clean Ru(0001) surface, reaction Ru(tmm)(CO)3 → Ru(tmm)(CO)3* (between the inhibitors; Ru(tmm)(CO)3 = tricarbonyl(trimethylenemethane)ruthenium) at a full inhibitor layer of (dimethylamino)trimethylsilane (bound by SiMe3(NMe2) → SiC5H14N* + ½ H2; 1.9 per nm²), 1.57 nm² surface unit cell, gas-phase pressure of 10 Pa | transition-state theory on rev-vdW-DF2//r²SCAN+rVV10 (remark: not checked against measurements; from a constrained structure, not a true saddle; the inhibitors move aside, over an unknown barrier; the top may be a constrained point on the way into the layer; with estimated vibrations) | log10 of the site-normalized net reaction rate in s⁻¹ at 150 °C, with competing channels neglected -16.6 | log10 of the site-normalized net reaction rate in s⁻¹ at 250 °C, with competing channels neglected -13.7 | log10 of the site-normalized net reaction rate in s⁻¹ at 350 °C, with competing channels neglected -11.7
a-SiO2 slab with 4.1 surface OH per nm², reaction O-H* + MoO2Cl2 → O-MoO2Cl* + HCl at a full inhibitor layer of CF3COOH (bound by CF3COOH + OH* → C2O2F3* + H2O; 3.4 per nm²), 1.45 nm² surface unit cell, gas-phase pressure of 10 Pa | transition-state theory on rev-vdW-DF2//r²SCAN+rVV10 (remark: not checked against measurements; one patch of a glass that a learned potential made; the slab has a lower form; with estimated vibrations) | log10 of the site-normalized net reaction rate in s⁻¹ at 250 °C, with competing channels neglected -11.9 | log10 of the site-normalized net reaction rate in s⁻¹ at 400 °C, with competing channels neglected -9.4 | log10 of the site-normalized net reaction rate in s⁻¹ at 550 °C, with competing channels neglected -7.9
β-Si3N4(0001) slab carrying 6.0 OH and 6.0 NH surface groups per nm², reaction Mo(C6H6)2 → Mo(C6H6)* + C6H6, 1.50 nm² surface unit cell, gas-phase pressure of 10 Pa | transition-state theory on r²SCAN+rVV10 (remark: this method missed its lab check on sticking probabilities; a lower path may exist; a structure isn't fully relaxed; an upper limit; from a constrained structure, not a true saddle; the final products' energy is unknown; the product isn't quite the equation's; the slab has a lower form; with estimated vibrations) | log10 of the site-normalized net reaction rate in s⁻¹ at 150 °C, with competing channels neglected -27.3 | log10 of the site-normalized net reaction rate in s⁻¹ at 250 °C, with competing channels neglected -22.1 | log10 of the site-normalized net reaction rate in s⁻¹ at 350 °C, with competing channels neglected -18.6 | log10 of the site-normalized net reaction rate in s⁻¹ at 450 °C, with competing channels neglected -16.0
hydroxylated m-ZrO2(-111) with 4.5 bridging OH/nm², reaction O-H* + HfCl4 → O-HfCl3* + HCl at a full inhibitor layer of butanal (bound by butanal + H* → C4H9O*; 3.0 per nm²), 1.33 nm² surface unit cell, gas-phase pressure of 10 Pa | transition-state theory on ωB97M-V//r²SCAN+rVV10 (remark: not checked against measurements; a lower path may exist; from a constrained structure, not a true saddle; other bonds change too; the top may be a constrained point on the way into the layer; with estimated vibrations) | log10 of the site-normalized net reaction rate in s⁻¹ at 150 °C, with competing channels neglected -5.9 | log10 of the site-normalized net reaction rate in s⁻¹ at 250 °C, with competing channels neglected -2.2 | log10 of the site-normalized net reaction rate in s⁻¹ at 350 °C, with competing channels neglected 0.2
clean Mo(110) surface, reaction HfCl4 → HfCl3* + Cl* at a full inhibitor layer of pyridine (bound by pyridine → C5H4N* + ½ H2; 4.6 per nm²), 1.54 nm² surface unit cell, gas-phase pressure of 10 Pa | transition-state theory on r²SCAN+rVV10 (remark: not checked against measurements; other bonds change too; the product can fall back, so it assumes a further step that takes 1 s; with estimated vibrations) | log10 of the site-normalized net reaction rate in s⁻¹ at 150 °C, with competing channels neglected -9.4 | log10 of the site-normalized net reaction rate in s⁻¹ at 250 °C, with competing channels neglected -7.7 | log10 of the site-normalized net reaction rate in s⁻¹ at 350 °C, with competing channels neglected -7.9
clean W(110) surface, reaction Hf(OtBu)4 → Hf(OtBu)3* + OtBu* (Hf(OtBu)4 = tetrakis(tert-butoxo)hafnium) at a full inhibitor layer of butanal (bound by butanal → C4H7O* + ½ H2; 4.0 per nm²), 1.48 nm² surface unit cell, gas-phase pressure of 10 Pa | transition-state theory on optB88-vdW//r²SCAN+rVV10 (remark: not checked against measurements; from a constrained structure, not a true saddle; the final products' energy is unknown; with estimated vibrations) | log10 of the site-normalized net reaction rate in s⁻¹ at 150 °C, with competing channels neglected -58.1 | log10 of the site-normalized net reaction rate in s⁻¹ at 250 °C, with competing channels neglected -48.4 | log10 of the site-normalized net reaction rate in s⁻¹ at 350 °C, with competing channels neglected -41.8
bare TiN(100), reaction MoO2Br2 → MoO2Br* + Br* at a full inhibitor layer of acetylacetone (enol) (bound by Hacac → C5H7O2* + ½ H2; 3.4 per nm²), 1.78 nm² cell, gas at 10 Pa | transition-state theory on optB88-vdW//r²SCAN+rVV10 (remark: not checked against measurements; from a constrained structure, not a true saddle; its electronic state is in doubt; the adsorbed precursor is ionized, so this holds only at about one per cell; the product can fall back, so it assumes a further step that takes 1 s; with estimated vibrations) | log10 of the site-normalized net reaction rate in s⁻¹ at 250 °C, with competing channels neglected -9.4 | log10 of the site-normalized net reaction rate in s⁻¹ at 400 °C, with competing channels neglected -10.4 | log10 of the site-normalized net reaction rate in s⁻¹ at 550 °C, with competing channels neglected -11.1
clean Cu(111) surface, reaction [C2H5O]* + HfCp(NMe2)3 → NMe2* + [C2H5O]Hf(C5H5)(NMe2)2 (HfCp(NMe2)3 = (cyclopentadienyl)tris(dimethylamido)hafnium) at a full inhibitor layer of ethanol (bound by EtOH → C2H5O* + ½ H2; 4.7 per nm²), 1.48 nm² surface unit cell, gas-phase pressure of 10 Pa | transition-state theory on rev-vdW-DF2//r²SCAN+rVV10 (remark: not checked against measurements; an unconfirmed saddle; the separated products may be too high; with estimated vibrations) | log10 of the site-normalized net reaction rate in s⁻¹ at 150 °C, with competing channels neglected -11.7 | log10 of the site-normalized net reaction rate in s⁻¹ at 250 °C, with competing channels neglected -9.9 | log10 of the site-normalized net reaction rate in s⁻¹ at 350 °C, with competing channels neglected -8.7
a-TiO2 slab with 4.1 surface OH per nm², reaction O-[C5H13O2Si]* + HfCl4 → O-HfCl3* + [C5H13O2Si]Cl* at a full inhibitor layer of trimethoxy(propyl)silane (bound by Si(nPr)(OMe)3 + H* → SiC5H13O2* + CH4O; 2.0 per nm²), less one molecule per cell,, 1.46 nm² surface unit cell, gas-phase pressure of 10 Pa | transition-state theory on HSE06-D3(BJ)//r²SCAN+rVV10 (remark: not checked against measurements; one patch of a glass that a learned potential made; other bonds change too; the product can fall back, so it assumes a further step that takes 1 s; with estimated vibrations) | log10 of the site-normalized net reaction rate in s⁻¹ at 150 °C, with competing channels neglected -14.5 | log10 of the site-normalized net reaction rate in s⁻¹ at 250 °C, with competing channels neglected -11.7 | log10 of the site-normalized net reaction rate in s⁻¹ at 350 °C, with competing channels neglected -9.8
Cu2O(100) with 5.6 bridging OH per nm² (a model of copper's native oxide), reaction O-H* + Hf(NMe2)4 → O-Hf(NMe2)3* + HNMe2 (Hf(NMe2)4 = tetrakis(dimethylamido)hafnium) at a full inhibitor layer of aniline (bound by aniline + OH* → C6H6N* + H2O; 4.2 per nm²), less one molecule per cell,, 1.43 nm² cell, gas at 10 Pa | transition-state theory on rev-vdW-DF2//r²SCAN+rVV10 (remark: not checked against measurements; with estimated vibrations) | log10 of the site-normalized net reaction rate in s⁻¹ at 150 °C, with competing channels neglected -17.7 | log10 of the site-normalized net reaction rate in s⁻¹ at 250 °C, with competing channels neglected -15.5 | log10 of the site-normalized net reaction rate in s⁻¹ at 350 °C, with competing channels neglected -14.1
amorphous Si2N2O with 1.7 NH2, 3.4 OH and 3.4 NH per nm², reaction O-H* + Ge2H6 → O-GeH3* + GeH4, 1.18 nm² cell, gas at 10 Pa | transition-state theory on ωB97M-V//r²SCAN+rVV10 (remark: r2SCAN+rVV10 missed its lab check on sticking probabilities; a lower path may exist; its edge-sharing tetrahedra may be unusually reactive; one patch of a glass that a learned potential made; the saddle may be that of another motion; the slab has a lower form; with estimated vibrations) | log10 of the site-normalized net reaction rate in s⁻¹ at 150 °C, with competing channels neglected -15.5 | log10 of the site-normalized net reaction rate in s⁻¹ at 250 °C, with competing channels neglected -12.6 | log10 of the site-normalized net reaction rate in s⁻¹ at 350 °C, with competing channels neglected -10.6 | log10 of the site-normalized net reaction rate in s⁻¹ at 450 °C, with competing channels neglected -9.2
a-Al2O3 slab with 7.2 surface OH per nm², reaction O-H* + Ru(tmm)(CO)3 → O-Ru(CO)3(tmm·H)* (Ru(tmm)(CO)3 = tricarbonyl(trimethylenemethane)ruthenium) at a full inhibitor layer of aniline (bound by aniline + OH* → C6H6N* + H2O; 4.5 per nm²), 1.11 nm² surface unit cell, gas-phase pressure of 10 Pa | transition-state theory on optB88-vdW//r²SCAN+rVV10 (remark: not checked against measurements; from a constrained structure, not a true saddle; one patch of a glass that a learned potential made; the final products' energy is unknown; the slab has a lower form; with estimated vibrations) | log10 of the site-normalized net reaction rate in s⁻¹ at 150 °C, with competing channels neglected -97.2 | log10 of the site-normalized net reaction rate in s⁻¹ at 250 °C, with competing channels neglected -78.9 | log10 of the site-normalized net reaction rate in s⁻¹ at 350 °C, with competing channels neglected -66.5